Crystal  Symmetry  System  Method  Remark  Result
AuAg2In  P3m1  +2.4% biaxial strain in the (11-20) plane  PBE  doubtful  minimum distance from In to its nearest neighbors 2.979 Å
InAlO₃  No. 9  -  PBE  -  minimum distance from In to its nearest neighbors 2.096 Å; d_max from In to its first coordination shell 2.175 Å